With MS2, we obtain for CaMgPd2Al2 in P-3m1, No. 164 a volume per atom of 19.3 Å3/atom.

Calculations on Ga3Al2AsSb4 in R3m, No. 160 with HISS yield a volume per atom of 27.4 Å3/atom.